{"compound": "low quartz (SiO2)", "system": "(Ga_Si + Mg_Si) complex, charge 0, spin 1/2, about C1 symmetry, nucleus: Mg with 4 O at 1.83 to 2.27 Å, part of the defect, 2.13 Å from the atom with the most spin", "method": "PBEsol on HSE06 geometries", "quadrupole coupling eQVzz/h of ²⁵Mg [MHz]": -22.9, "net spin on the atom (in its Voronoi cell) [electrons]": -0.002}
{"compound": "rock-salt MgO", "system": "(Li_Mg + Na_Mg) complex, charge 0, spin 1, about C2v symmetry, nucleus: Mg with 6 O at 2.02 to 2.14 Å, 2.14 Å from the atom with the most spin, mean of 2 alike", "method": "HSE06", "remark": "HSE06, which gave the structure, may spread the hole too far", "quadrupole coupling eQVzz/h of ²⁵Mg [MHz]": 3.36, "field-gradient asymmetry η": 0.74, "net spin on the atom (in its Voronoi cell) [electrons]": 0.002, "net s spin on the atom (in its PAW sphere) [electrons]": -0.002, "net d spin on the atom (in its PAW sphere) [electrons]": 0.002}
{"compound": "wurtzite GaN", "space_group": "P63mc", "system": "Cd on Ga's site next to Mg on Ga's site, charge -1, spin 1/2, about Cs symmetry, nucleus: Mg with 4 N at 2.02 to 2.05 Å, part of the defect, 2.05 Å from the atom with the most spin", "method": "DD-PBE0 on HSE06 geometries", "quadrupole coupling eQVzz/h of ²⁵Mg [MHz]": 7.08, "net spin on the atom (in its Voronoi cell) [electrons]": 0.003}
{"compound": "alpha-Al2O3", "system": "(C_Al + Mg_Al) complex, charge -1, spin 1/2, about C1 symmetry, nucleus: Mg with 6 O at 1.94 to 2.10 Å, part of the defect, 2.96 Å from the atom with the most spin", "method": "DD-PBE0 on HSE06 geometries", "quadrupole coupling eQVzz/h of ²⁵Mg [MHz]": 7.03, "net spin on the atom (in its Voronoi cell) [electrons]": 0.002}
{"compound": "wurtzite AlN", "system": "(Be_Al + Mg_Al) complex, charge 0, spin 1, about C1 symmetry, nucleus: Mg with 4 N at 1.99 to 2.21 Å, part of the defect, 3.8 Å from the atom with the most spin", "method": "r²SCAN on HSE06 geometries", "quadrupole coupling eQVzz/h of ²⁵Mg [MHz]": 17.4, "net spin on the atom (in its Voronoi cell) [electrons]": 0.030}